DFT results

crystal; symmetry; system; functional; conduction band minimum below the vacuum level [eV]
CuZn2As2O8; P-1; (001) surface, 12.6 Å film; PBE+D3(BJ); 5.57
InP; -; (110)-cut slab, slab thickness of about 8 Å; PBE+D3; 3.89
BaTaSbO₆; P312, #149; (112̄0) face, film thickness 5.4 Å; DFT (PBEsol); 3.82
BiSbSe₂Te; P2/m, #10; two-dimensional (2D) nanosheet, number of layers: 2; rSCAN; 4.73